DFT results

Calculations on diethyl sulfide adsorbed on a-HfO2 (6.7 OH/nm²) (1.19 nm² cell, gas at 10 Pa) with transition-state theory on HSE06-D3(BJ)//r2SCAN+rVV10 (remark: not checked against measurements; one patch of a glass that a learned potential made) yield a log10 of the equilibrium fractional coverage by the intact molecule, ignoring reactions (250 °C) of -0.6.